When the coherent (111) twin boundary in gallium phosphide (F-43m) (rotational twin, εxx = εyy = +2% (x, y in the twin plane)) is calculated with HSE06 on r²SCAN geometries (remark: not checked against measurements), the fault energy per unit area is 24.9 mJ/m².